Simulation summary

substitutional Ni at the Al site of the Σ5 (310)[001] symmetric tilt grain boundary in CsCl-type RhAl, lowest-energy site, one solute atom per 0.84 nm² by r2SCAN meta-GGA => r$_{min}$(Ni–Al) measured from the solute 2.31 Å, r$_{min}$(Ni–Rh) measured from the solute 2.58 Å, μ$_{Hirshfeld}$(Ni solute) 0.53 μB, Voronoi atomic volume of segregated Ni 14.1 Å3